Formula	Space group	System	Theory	Result
LiNbSe3	R-3c	at 2 GPa	vdW-DF-cx	atomic volume 21.7 A^3/atom
Ni3Cu3Sn2	#166	under an applied pressure of 7.5 GPa	PBE	length of lattice vector a 4.184 angstrom; unit cell dimension c 20.73 angstrom; D_calc 9.574 g/cc; average nearest-neighbour interatomic distance 2.552 angstrom; minimum distance from Sn to its nearest neighbors 2.547 angstrom; maximum distance from Sn to its first-shell neighbors 2.999 angstrom